Crystal & Symmetry & Case & Method & Poisson's ratio from the Hill-averaged bulk and shear moduli & Longitudinal acoustic velocity (polycrystalline average) [km/s] & Transverse acoustic velocity v$_{T}$ in polycrystalline form [km/s] & Debye temperature from elastic wave velocities [K] & experimental value \\
\hline
pyrite-type rhodium diselenide & Pa$\bar{3}$ & - & DFT-PBEsol & 0.309 & 5.158 & 2.713 & 345.2 & - \\
fluorite CdF2 & Fm-3m & on the lattice of HgF2 & optB88-vdW & 0.348 & 4.277 & 2.065 & 281.9 & unstrained CdF2 (Fm-3m): Debye temperature = 328 K; unstrained CdF2 (fluorite, Fm-3m): Poisson's ratio = 0.358 (295 K, Hill average of single-crystal constants, ultrasonic pulse), longitudinal speed of sound = 4.829 km/s (295 K, Hill average of single-crystal constants, ultrasonic pulse), transverse speed of sound = 2.26 km/s (295 K, Hill average of single-crystal constants, ultrasonic pulse) \\